Computed values

cesium tetraperoxotantalate(V) [I-42m, No. 121] by r²SCAN → nearest neighbours (O–O) 1.49 Å, nearest neighbours (Ta–O) 2.00 Å, nearest neighbours (Cs–O) 2.98 Å
LaIrSi2 [R-3m] by r²SCAN → colour CIELAB (L*) 69, colour CIELAB (a*) 3, colour CIELAB (b*) 2, colour CIELAB (C*) 3
ZrNbHgC [P-3m1, No. 164] by r²SCAN → states at Fermi level with spin-orbit coupling 0.35 per eV per atom
Ba3Fe2WO9 [P6_3mc, No. 186] by r2SCAN+U → hole mass (in the ab plane) 4.3 m_e, hole mass (along c) 8.3 m_e
Mg2Pd5Zn5 [C2/m, No. 12] by r²SCAN → colour CIELAB (L*) 85, colour CIELAB (a*) 1, colour CIELAB (b*) 18, colour CIELAB (C*) 18
Sr3Pt2P4 [C2/m, No. 12] by r²SCAN → absorption of a small sphere in water (400 to 700 nm) 12 μm²/μm³, absorption of a small sphere in water (700 to 1350 nm) 7.7 μm²/μm³
Ti2Pd3Cu3 [R32, No. 155] by r²SCAN → nearest neighbours (Pd–Cu) 2.42 Å, nearest neighbours (Ti–Cu) 2.65 Å
La3Pd12Ga [P4/mmm] by r²SCAN → mean Bader charge (La) 1.47 e, mean Bader charge (Pd) -0.42 e, mean Bader charge (Ga) 0.66 e